Calculated properties

reaction Ir(EtCp)(chd)* → Ir(cyclo[CH2CHCHCHCHCH])(EtCp)* + H* on Ir(211) precovered with 7.7 NH per nm², 1.82 nm² cell, chd: 1,3-cyclohexadiene / r²SCAN+rVV10//rev-vdW-DF2 (remark: the same calculation in rev-vdW-DF2 missed its lab check on clean surfaces' barriers) / energy of the transition state relative to the gas-phase reactant -1.94 eV
the reaction H2O2* → OOH* + H* on Rh(111) precovered with 1.9 (EtCp) per nm², 1.57 nm² cell / rev-vdW-DF2 (remark: this method missed its lab check on clean surfaces' barriers; any barrier to entering the layer is left out; a reactant or product has no intact minimum) / energy of the transition state relative to the gas-phase reactant -0.16 eV
HI* dissociation into H* and I* on CH2CHCH2-covered Mo(110) (CH2CHCH2 coverage 2.7 nm⁻²), cell cross-section 1.12 nm^2 / optB88-vdW//rev-vdW-DF2 (remark: the same calculation in rev-vdW-DF2 missed its lab check on clean surfaces' barriers; any barrier to entering the layer is left out) / energy of the transition state relative to the gas-phase reactant -0.50 eV
elementary step HCHO* → HCO* + H* on F-covered Ru(0001) with 11.8 preadsorbed F atoms per nm², cell cross-section 1.02 nm^2 / rev-vdW-DF2 (remark: this method missed its lab check on clean surfaces' barriers; the barrier may be far too high, as the path may not begin at the reactant's lowest pose; any barrier to entering the layer is left out) / energy of the transition state relative to the gas-phase reactant -0.10 eV